Formula	Space group	Method	Valence-band density-of-states effective mass [m0]	Effective density of states in the valence band at 300 K [cm^-3]	Valence-band separation Ev1 − Ev2 [eV]
KCaAsO4·8H2O	Amm2, #38	r2SCAN+rVV10	8.5	6.2e+20	0.02